Compound  Case  Theory  Result
transition state of the gas-phase ligand exchange Rh(acac)(cod) + AlCl3 → Rh(cod)Cl + Al(acac)Cl2  singlet path, step 1 of 2; acac: acetylacetonate, cod: 1,5-cyclooctadiene  ωB97X-D3(BJ)  r(Rh–O) of the scissile bond 2.11 Å; Mayer bond order (MBO) of the Rh–O bond cleaved during the reaction 0.30; r(Al–Cl) of the scissile bond 2.23 Å; Mayer bond order (MBO) of the Al–Cl bond cleaved during the reaction 0.77; separation of the rhodium and chlorine atoms between which the reaction forms a bond 2.45 Å; Rh-Cl Mayer bond order (bond formed by the reaction) 0.47
intermediate of the gas-phase ligand exchange Rh(acac)(cod) + AlH(CH3)2 → RhH(cod) + Al(acac)(CH3)2  singlet, with both the old and the new bonds; acac: acetylacetonate, cod: 1,5-cyclooctadiene  ωB97X-D3(BJ)  r(Rh–O) of the scissile bond 2.09 Å; Mayer bond order (MBO) of the Rh–O bond cleaved during the reaction 0.26; r(Al–H) of the scissile bond 1.78 Å; Mayer bond order (MBO) of the Al–H bond cleaved during the reaction 0.41; separation of the rhodium and hydrogen atoms between which the reaction forms a bond 1.65 Å; Rh-H Mayer bond order (bond formed by the reaction) 0.55
transition state of the gas-phase ligand exchange Rh(acac)(cod) + SiH2I2 → Rh(cod)I + SiH2IOC(CH3)(CHC(CH3)(O))  singlet path; acac: acetylacetonate, cod: 1,5-cyclooctadiene  ωB97X-D3(BJ)  r_Rh–O (breaking bond) 2.12 Å; MBO(Rh–O) for the breaking bond 0.42; r_Si–I (breaking bond) 2.59 Å; MBO(Si–I) for the breaking bond 0.88; distance between the Rh and I atoms of the bond being made 2.91 Å; Mayer bond order of the forming Rh-I bond 0.35